| Compound | Space group | System | Functional | Remark | Theoretical bandgap [eV] | experiment |
|---|---|---|---|---|---|---|
| Ta2O5 | Cmmm, orthorhombic | (001) biaxial strain, ε = +1% | HSE06 hybrid DFT | - | 3.60 | unstrained Ta2O5 (phase not stated): band gap = 3.9 eV |
| hexagonal CrSi2 | - | +4.5% uniaxial deformation along [11-20], cell otherwise fixed | DFT (PBEsol) | - | 0.29 | unstrained CrSi2 (P6222): band gap = 0.3 eV (approximate) |
| Zr3S5Te | P3m1, trigonal | - | optB88-vdW | - | 0.00 | - |
| ordered WSe1.5Te0.5 | P3m1, trigonal | (0001) biaxial strain, ε = -3% | GLLB-SC | - | 1.45 | - |
| ordered Cs1.5K0.5LiP | Pm, monoclinic | - | BEEF-vdW | - | 0.99 | - |
| HgZn3S3Te | R3m | +1.6% uniaxial strain along [1-100] | HSE06 hybrid DFT | - | 0.00 | - |
| ordered AlP0.25As0.5Sb0.25 | P-42m, tetragonal | uniaxially strained by +2.4% along [110] | GAM | - | 0.83 | - |
| Fe6ZnGe | P4/mmm, tetragonal | - | BEEF-vdW | - | 0.00 | - |
| KSrAs | F-43m, cubic | - | QSGW | - | 2.30 | - |
| ZrCr5Ga2 | P-4m2 | - | vdW-DF-cx | - | 0.00 | - |
| TaMo2Si2C5 | P3m1 | - | HSE06 hybrid DFT | - | 0.00 | - |
| SrPdMg | P-6m2, hexagonal | - | HSE06 hybrid DFT | - | 0.00 | - |
| Cu3N | P6322 | - | LDA (VWN) | - | 0.00 | Cu3N (anti-ReO3, Pm-3m): optical gap = 1.92 eV (UV-vis absorption) |
| Ti3Cu4Ga2 | P-62m | - | HSE12s | - | 0.00 | - |
| ZnHg4Se2Te3 | I-4m2 | - | HISS | - | 0.50 | - |
| Sr2PtSe | P4/mmm, tetragonal | - | HSE06 hybrid DFT | - | 1.77 | - |
| zeta′-Au5Sn | - | uniaxially strained by -0.75% along [0001] | HISS | - | 0.00 | unstrained Au5Sn (R32): band gap = 0 eV (a metal, no gap) |
| BeZn3Se4 | P-43m | - | M08-HX | - | 5.52 | - |
| HfAu5Al | P4/mmm, tetragonal | fixed HfPt5Al cell | HSE06 hybrid DFT | - | 0.00 | - |
| HfZr4S3Se7 | P3m1 | - | PBEsol0 | - | 1.59 | - |
| Mg5TaO6 | C2/m, monoclinic | - | BLYP | doubtful: a missing or small moment may come from starting with too little spin, or none | 0.00 | - |
| Cu2ZnCl4 | I-42m, tetragonal | - | HSE06 hybrid DFT | - | 3.13 | - |
| LaPdSb | F-43m, cubic | - | WC | - | 0.37 | - |
| cristobalite-type AlPO4 | I-4, tetragonal | +2.25% uniaxial deformation along [100], cell otherwise fixed | DFT-LDA | - | 5.49 | unstrained AlPO4 (phase not stated): optical gap = 8.1 eV |
| CoGe2 | P-62m, hexagonal | - | r2SCAN+rVV10 | - | 0.00 | CoGe2 (phase not stated): band gap = 0 eV (metallic, no gap) |
| Mg4TeSe3 | Pm-3m | -1% biaxial strain in the (111) plane | mBEEF | - | 1.86 | - |
| ordered Hf1.5Ti0.5BiP | P3m1, trigonal | - | HSE06 hybrid DFT | - | 0.00 | - |
| Na2YKI5Br | P1 | - | revM06 | - | 6.24 | - |
| zinc blende ZnS | - | - | TASK | - | 3.86 | band gap = 3.6 eV (β, 0 K) |
| RbSnP | R3m, rhombohedral | - | PBEsol+D3(BJ) | - | 0.82 | - |
| ordered Hf2Ga0.5Al0.5N | P-6m2, hexagonal | fixed Ti4GaAlN2 cell | OFR2 | - | 0.00 | - |
| PbClI | P3m1, trigonal | fixed CaClI cell | DFT-LDA | - | 2.38 | - |